Simulation summary

Cs4SeTe in R-3m by PET-OMat-S (machine-learned potential) → elastic constant C44 4.97 GPa, Hill-averaged Poisson ratio 0.340, longitudinal sound velocity vl (polycrystalline) 2.091 km/s, vt (polycrystal) 1.029 km/s, Debye temperature from elastic constants 89.86 K
Rb3KI4 in Cmmm, no. 65, -3% biaxial strain in the (001) plane by DFT-PBEsol → ΔE vs. the undeformed cell 5.684 meV per atom, mean biaxial stress (tension positive) -0.680 GPa
magnesium selenide (MgSe) in R3m, no. 160 by SevenNet-l3i5 (machine-learned potential) → average volume per atom 27.0 Å3/atom
RuPt2Au in P4/mmm by DFT-PBEsol → elastic constant C13 205.0 GPa, elastic constant C33 322.5 GPa, elastic constant C44 77.32 GPa, orientationally averaged unscreened plasma frequency 6.183 eV, intraband plasma frequency ωp (E ∥ ab) 6.600 eV, c-axis Drude plasma frequency 5.252 eV